DFT results

LaAu2Si2 (I4/mmm) by r2SCAN => absorption of a small sphere in water (400 to 700 nm) 13 μm²/μm³, absorption of a small sphere in water (700 to 1350 nm) 6.5 μm²/μm³
Y6Ge2TeSe3 (C2/m) by r2SCAN+rVV10 => absorption of a small sphere in water (400 to 700 nm) 16 μm²/μm³, absorption of a small sphere in water (700 to 1350 nm) 11 μm²/μm³
intermetallic YPdGa6 (P4/mmm) by r2SCAN => absorption of a small sphere in water (400 to 700 nm) 11 μm²/μm³, absorption of a small sphere in water (700 to 1350 nm) 4.2 μm²/μm³
intermetallic VFe2Rh (P4/mmm) by r2SCAN => absorption of a small sphere in water (400 to 700 nm) 7.9 μm²/μm³, absorption of a small sphere in water (700 to 1350 nm) 3.5 μm²/μm³
Hf3Ti (P63/mmc) by r2SCAN => absorption of a small sphere in water (400 to 700 nm) 12 μm²/μm³, absorption of a small sphere in water (700 to 1350 nm) 4.2 μm²/μm³
scandium zirconium indium boride ScZr2InB (P4/mmm) by r2SCAN => absorption of a small sphere in water (400 to 700 nm) 9.9 μm²/μm³, absorption of a small sphere in water (700 to 1350 nm) 2.8 μm²/μm³
intermetallic La8CuSn2 (C2/m) by r2SCAN => absorption of a small sphere in water (400 to 700 nm) 18 μm²/μm³, absorption of a small sphere in water (700 to 1350 nm) 4.7 μm²/μm³
LaYIn4 (F-43m) by r2SCAN => absorption of a small sphere in water (400 to 700 nm) 12 μm²/μm³, absorption of a small sphere in water (700 to 1350 nm) 3.6 μm²/μm³
La4Ir2In5 (P2/m) by r2SCAN => absorption of a small sphere in water (400 to 700 nm) 20 μm²/μm³, absorption of a small sphere in water (700 to 1350 nm) 5.4 μm²/μm³
La4Bi2SbSe (P2/m) by r2SCAN+rVV10 => absorption of a small sphere in water (400 to 700 nm) 11 μm²/μm³, absorption of a small sphere in water (700 to 1350 nm) 3.4 μm²/μm³
intermetallic Cu4Au3In (Pmma) by r2SCAN => absorption of a small sphere in water (400 to 700 nm) 26 μm²/μm³, absorption of a small sphere in water (700 to 1350 nm) 2.0 μm²/μm³
silver chromium oxide Ag2CrO2 (P-3m1) by r2SCAN+U => absorption of a small sphere in water (400 to 700 nm) 21 μm²/μm³, absorption of a small sphere in water (700 to 1350 nm) 14 μm²/μm³